Simulation summary

HSE06-D3(BJ)//r2SCAN+rVV10 run on amorphous SiO2 with 4.1 OH per nm², pentakis(dimethylamido)tantalum adsorbed, 1.45 nm² cell (remark: not checked against measurements; one patch of a glass that a learned potential made; the slab has a lower form) finished: energy of molecular adsorption, with negative values meaning bound = -1.28 eV